DFT results

Calculations on the reaction MoCl5 → MoCl4* + Cl* at a full inhibitor layer of butylamine (bound by BuNH2 → C4H10N* + ½ H2; 5.6 per nm²) on bare TiN(100) slab (A = 1.78 nm², P = 10 Pa) with transition-state theory on r²SCAN+rVV10 (remark: not checked against measurements; from a constrained structure, not a true saddle; the adsorbed precursor is ionized, so this holds only at about one per cell; with estimated vibrations) yield a log10(A / s⁻¹) for the reaction from the adsorbed state at 400 °C of 10.8 and a base-10 logarithm of the unimolecular rate constant from the adsorbed state in s⁻¹ at 400 °C of 10.1.

Calculations on a Zn atom (bonded to 4 O; 2.50 Å from the defect) at interstitial H (charge -1; as H on metal; nearest metals Zn at 1.7 Å, In at 1.7 Å, Zn at 2.5 Å, In at 3.1 Å and In at 3.3 Å) in a-InGaZnO (In:Ga:Zn = 5:1:3) with r2SCAN meta-GGA (remark: not checked against measurements; a learned potential made the glass; usually not the lowest form at this charge; without the cell's charged background, about 0.2 eV higher per unit of positive charge; with the core hole its sign may differ) yield an initial-state Zn 1s core-level shift (CLS) from the mean Zn binding energy in the defect-free film of -0.14 eV and a Zn 1s BE shift (initial state only, same atom, defective minus pristine) of -0.34 eV.

Calculations on an interstitial gold atom (Auᵢ) in orthorhombic ZrO₂ (Pca2₁) with HSE06 hybrid DFT (remark: this charge state isn't settled) yield a nearest-neighbour Au–O distance, charge state -3 of 2.40 Å.

Calculations on the etch step H2O2(g) → H2O (near the surface, with no covalent bond to it) + O (on a further Si and a further H), with the surface's Si-H parted (the first reaction of H2O2 near the Si-H end group's bond of (*Si)3SiH) on Si(111) with one H on each top Si atom (surface unit cell of 1.15 nm²) with HSE06-D3(BJ)//r²SCAN+rVV10 (remark: not checked against measurements) yield an E_ads before reaction (negative = bound) of -0.17 eV and a reaction energy with the separated reactants as the zero of energy of -4.47 eV.

With DD-PBE0, we obtain for the N_O defect in a-In-Zn-O (In/Zn = 1/3) (remark: a learned potential made the glass; not checked against measurements, and a related check on crystals missed; a single hole may be bound too weakly) a SD of the (+1/0) CTL over sites of 0.41 eV, a SD of the (0/-1) CTL over sites of 0.29 eV, a site-to-site standard deviation of the charge transition level ε(+1/0) relative to the VBM of 0.43 eV and a site-to-site standard deviation of the charge transition level ε(0/-1) relative to the VBM of 0.30 eV.

With ωB97X-D3(BJ), we obtain for the gas-phase abstraction WH2Cp2 + NH2 → WHCp2 + NH3 a reaction entropy change ΔS at 298 K and a pressure of 1 bar of 8.1 J/(mol K) and a zero-point energy correction to the reaction enthalpy of 14.0 kJ mol⁻¹.

Calculations on the recoil ejection of O from the surface of bare rutile GeO2(110) (outermost surface O, 2-fold coordinated to Ge, kicked straight out along the normal, lateral cell area 1.07 nm², 0 K) with r²SCAN+rVV10 on r²SCAN geometries (remark: not checked against measurements) yield a single-point removal energy of neutral O with no geometry optimization of 6.58 eV.

Calculations on WBr₃(ads) on Si-terminated WSi₂(112), tetragonal phase with rev-vdW-DF2 (remark: this method missed its lab check on binding energies) yield a ΔG_ads (harmonic approximation, 200 °C, 10 Pa) of -4.18 eV, a ΔG_ads (harmonic approximation, 300 °C, 10 Pa) of -3.88 eV and a ΔG_ads (harmonic approximation, 400 °C, 10 Pa) of -3.59 eV.

With PBE0-D3(BJ)//ωB97X-D3(BJ), we obtain for the gas-phase conversion of BCl₃ to BCl₂SiCl₃ via silylation by SiHCl₃ with release of HCl (remark: not checked against measurements) a ΔH of reaction at 298 K of 82.7 kJ mol⁻¹.

Calculations on the reaction As-As + H2O → As-OH + H-As of one molecule with one As-As bond in glassy As₂Se₃ (at one 2.52 Å bond picked for a low transition state, with the attacked As bonded to 2 Se and 1 As, and the leaving As to 2 Se and 1 As at angles of 86° and 96° to the bond) with rev-vdW-DF2 on r²SCAN+rVV10 geometries (remark: barely checked against measurements; a learned potential made the glass; other bonds change too; probably about 0.2 eV too low, to judge by coupled cluster on molecules; the highest of 2 saddles; includes a lasting rearrangement of the glass) yield a transition-state energy relative to the gas-phase molecule and pristine glass of 1.06 eV.

Calculations on Ta(N(CH₃)₂)4 → Ta(N(CH₃)₂)3 + N(CH₃)₂ (all species adsorbed, Al₃Ta(110), Al termination) with harmonic transition-state theory on rev-vdW-DF2 (remark: this method missed its lab check on barriers; the barrier may be too low, as DFT didn't follow the whole path) yield a log10 of the rate constant of the forward reaction in s⁻¹ at 200 °C of 7.6, a log10 of the rate constant of the forward reaction in s⁻¹ at 300 °C of 8.6, a log10 of the rate constant of the forward reaction in s⁻¹ at 400 °C of 9.3 and a log10 kb (s⁻¹ per site, unit coverages) at 300 °C of -2.0.

With PW6B95-D3(BJ) on a saddle from the learned potential OrbMol-v2, we obtain for the gas-phase conversion of TaBr₅ to Ta(SiH₃)Br₄ via silylation by Si₂H₆ with release of SiH₃Br (remark: not checked against measurements; DFT didn't confirm this saddle) a relative electronic energy ΔE of the singlet TS (separated reactants as zero) of 102.3 kJ mol⁻¹.

With transition-state theory with Eckart tunneling on PW6B95-D3(BJ)//ωB97X-D3(BJ), we obtain for the gas-phase ligand exchange Ru(C2H5)Cp(CO)2 + AlH3 → RuHCp(CO)2 + AlH2(C2H5) (remark: not checked against measurements) a log10 of the high-pressure-limit rate constant (cm³ molecule⁻¹ s⁻¹) at 100 °C of -26.2, a log10 of the high-pressure-limit rate constant (cm³ molecule⁻¹ s⁻¹) at 200 °C of -23.6, a log10 of the high-pressure-limit rate constant (cm³ molecule⁻¹ s⁻¹) at 300 °C of -21.8 and a log10 of the high-pressure-limit rate constant (cm³ molecule⁻¹ s⁻¹) at 400 °C of -20.6.

With HSE06 on r²SCAN geometries, we obtain for an O atom (bonded to 2 In and 1 Ga; 2.94 Å from the defect) at interstitial H (charge +1; as a hydroxyl; nearest metals In at 2.5 Å, Ga at 2.5 Å, In at 2.6 Å, Ga at 3.0 Å and Ga at 3.0 Å) in a-InGaZnO (In:Ga:Zn = 1:2:1) (remark: such values missed their lab check; a learned potential made the glass; includes a lasting rearrangement of the glass) a ¹⁷O quadrupole coupling constant (C_Q) of 4.79 MHz.

With HSE06 hybrid DFT, we obtain for an osmium dopant on a silicon site (OsSi) in alpha-quartz SiO₂ (P3₂21) (most stable configuration of each charge state) (remark: not checked against measurements) a relaxation volume at charge +1, Fermi level at the top of the valence band of 5.6 Å³ and a relaxation volume of the defect with charge +1, electron chemical potential at the CBM of 22.4 Å³.

Calculations on the gas-phase reaction Bi(OSiMe3)3 → Bi(OSiMe3)2 + OSiMe3 with r²SCAN-D4//PBE0-D3(BJ) (remark: not checked against measurements) yield a BDE at 298 K of 338.1 kJ mol⁻¹.

Calculations on the reaction O-H* + Hf(NMe2)4 → O-Hf(NMe2)3* + HNMe2 (Hf(NMe2)4 = tetrakis(dimethylamido)hafnium) at a full inhibitor layer of benzenethiol (bound by PhSH + OH* → C6H5S* + H2O; 4.2 per nm²) on amorphous HfO₂ film surface with an areal OH density of 6.7/nm² (1.19 nm² surface unit cell) with optB88-vdW//r²SCAN+rVV10 (remark: not checked against measurements; a surface atom is drawn up, over an unknown barrier; one patch of a glass that a learned potential made; other bonds change too) yield a ΔE_rxn (separated reactants → separated products) of 0.57 eV.

Calculations on the pre-reaction complex of the gas-phase ligand exchange MoO₂Cl₂ + AlH₃ → MoH(O)₂Cl + AlH₂Cl (singlet state) with ωB97M-V//ωB97X-D3(BJ) (remark: not checked against measurements) yield a ΔH_298 with respect to the isolated reactants of -109.6 kJ mol⁻¹.

With PBEsol on rescaled r²SCAN geometries, we obtain for (111) cleavage through a layer of substitutional W on Cu sites in cubic Cu (Fm3̄m) (W coverage 4.52 atoms nm⁻² or 1 per 4 primitive 1×1 cells, no net cell charge, cleavage through a 2.06 Å interlayer gap) (remark: the same calculation in r2SCAN missed its lab check; may be of another magnetic state) a change in relaxed work of separation per W atom (bulk-to-surface segregation energy, negative if embrittling) of 0.42 eV and a relative change in relaxed work of separation with respect to the pure crystal of 9.2 %.

With ωB97X-D3(BJ), we obtain for gaseous Hf(MeCp)(NMe2)⁻ (doublet, anion of: (dimethylamido)(methylcyclopentadienyl)hafnium) a zero-point energy EZP of 5.193 eV.

With ωB97M-V//PBE0-D3(BJ), we obtain for the gas-phase reaction ScCl3(NCMe) → ScCl3 + MeCN (NCMe: acetonitrile) (remark: not checked against measurements) a BDE at 298 K of 130.6 kJ mol⁻¹, a Gibbs free energy of reaction at 298 K and 1 bar of 90 kJ mol⁻¹, a Gibbs free energy of reaction at 500 K and 1 bar of 61 kJ mol⁻¹ and a Gibbs free energy of reaction at 700 K and 1 bar of 31 kJ mol⁻¹.

Calculations on Ca-doped polar orthorhombic HfO₂ (Pca2₁) with Ca on 6.25% of cation sites and charge-compensating vacancies on 3.12% of O sites ((111) film, in-plane biaxial strain 0%, a single quasi-random Hf₃₀Ca₂O₆₂ configuration) with DFT (PBEsol) (remark: not checked against measurements) yield a mean static dielectric constant at fixed strain of 22.0, an out-of-plane static relative permittivity of the film, strain-clamped of 22.5, a ⟨ε∞⟩ of 5.00, an εa at fixed strain (static, long axis) of 19.9, an ε22^S (static) of 23.1 and a static dielectric constant along the polar c axis at fixed strain of 23.0.

Calculations on As on N's site in ScAl7N8 (Cm) (an ordered alloy, on the 2a site with 4 Al neighbours at a mean 1.94 Å) with HSE06 hybrid DFT yield a nearest-neighbour As–Al distance, charge state 0 of 2.29 Å and a displacement of As from the lattice site in charge state 0 of 0.07 Å.

Calculations on the aqueous cleavage of the Si-O bond of Si(CH3)3-OSi(OH)3 (a cluster model of a silylated oxide or low-k film) by two HF (3 extra explicit H2O, [preassociated etchant] = 1 M, direct route, no adduct) with r²SCAN-D4/SMD//B3LYP-D4 (remark: this method missed its lab check) yield a reactant-complex free energy at 25 °C, referenced to the free reactants of 20.3 kJ mol⁻¹, a Gibbs free energy of the transition state (Si–F formation, Si–O cleavage, 5 H transfers) relative to the separated reactants at 25 °C of 86.8 kJ mol⁻¹ and a Gibbs free energy of the product complex relative to the separated reactants at 25 °C of 10.0 kJ mol⁻¹.